Simulation summary

r2SCAN+rVV10//rev-vdW-DF2 gives the elementary step CCHCHCHCHCC* + O* → CCHCHCCHCC* + OH* on Ru(10-15) (remark: the same calculation in rev-vdW-DF2 missed its lab check; the barrier may be far too high, as the path may not begin at the reactant's lowest pose) a ΔE‡ from the separately adsorbed reactants of 1.72 eV.
optB88-vdW//rev-vdW-DF2 predicts that the reaction MoCp2* + O* → Mo(Cp)* + cyclo[CH(O)CHCHCHCH]* on Mo(321) (remark: the same calculation in rev-vdW-DF2 missed its lab check; the barrier may be far too high, as the path may not begin at the reactant's lowest pose; only an estimate, as no saddle converged) has a ΔE‡ from the separately adsorbed reactants of 2.71 eV.
optB88-vdW//rev-vdW-DF2 predicts that the elementary step CH2C(O)CHCCHCH* + O* → CH2C(O)CHCCHC* + OH* on Rh(111) (remark: the same calculation in rev-vdW-DF2 missed its lab check) has a ΔE‡ from the separately adsorbed reactants of 1.59 eV.